| Crystal | Space group | Theory | Remark | Result |
|---|---|---|---|---|
| orthorhombic yttrium borate (100)/cubic zirconia(110) heterointerface | - | r2SCAN+rVV10 with HSE06 band edges | - | valence band lineup (YBO₃ measured from ZrO₂) -0.778 eV; conduction band lineup (YBO₃ measured from ZrO₂) 1.34 eV |
| Fm-3m Co2FeAl(100) on P4/nmm LaOCl(001) | - | r2SCAN+rVV10 with HSE06 band edges | this method failed a lab check: a barrier's change between two metals on one substrate | Ec − EF at the interface 1.61 eV; EF − Ev at the interface 3.99 eV |
| face-centered cubic silver(111)/monoclinic bismuth vanadate (110) interface | - | r2SCAN+rVV10 | - | smallest cross-interface atomic separation 2.40 Å; interface dipole (ID) 0.342 eV |
| Zn5Mn4O9 | Cmc21 | r2SCAN | - | bulk elastic modulus 131 GPa |
| cubic rubidium fluoride (100)/tetragonal Sr₃Ti₂O₇(001) heterointerface | - | r2SCAN+rVV10 with HSE06 band edges | - | valence band lineup (RbF measured from Sr₃Ti₂O₇) -3.74 eV; conduction band lineup (RbF measured from Sr₃Ti₂O₇) 0.546 eV |
| orthorhombic silicon disulfide (010)/cubic rubidium fluoride (100) interface | - | r2SCAN+rVV10 | - | interface separation energy 0.161 J/m2; smallest cross-interface atomic separation 3.61 Å; interface dipole (ID) 0.402 eV |
| titanium dioxide (101) (I4₁/amd)/spinel magnesium scandium sulfide (110) heterointerface | - | r2SCAN+rVV10 with HSE06 band edges | - | valence band lineup (TiO₂ measured from MgSc₂S₄) -2.25 eV; conduction band lineup (TiO₂ measured from MgSc₂S₄) -1.27 eV |
| iridium(111)–yttrium disilicate (110) interface | - | r2SCAN+rVV10 | this method failed a lab check: a work of adhesion's change between two substrates | work of interfacial separation per unit area 1.12 J/m2; Wad (capped at 2γ_metal) 1.12 J/m2; angle of contact 128 ° |
| half-Heusler lithium zinc nitride (100)/cubic beryllium sulfide (100) interface, lattice match 2 | - | r2SCAN+rVV10 | - | interface separation energy 2.69 J/m2; smallest cross-interface atomic separation 1.60 Å; interface dipole (ID) -1.39 eV |
| CsK₃Ge₉ | I4mm, No. 107 | r2SCAN | - | shear elastic modulus 6 GPa; Young's modulus 16 GPa |
| hexagonal tungsten mononitride (101̄0)/tetragonal lead tetrafluoride (001) interface | - | r2SCAN+rVV10 | - | smallest cross-interface atomic separation 1.82 Å; interface dipole (ID) -3.32 eV |
| spinel magnesium scandium sulfide (110)/rhombohedral germanium telluride (112̄0) heterointerface | - | r2SCAN+rVV10 with HSE06 band edges | - | valence band lineup (MgSc₂S₄ measured from GeTe) -1.85 eV; conduction band lineup (MgSc₂S₄ measured from GeTe) 0.0506 eV |